First-principles data

EuRuCdH6 (F-43m) by r2SCAN → atomic volume 10.1 Å^3/atom
C16H15BrCl3NO2 (P-1) by r2SCAN+rVV10 → electron effective mass m* 13.00 m0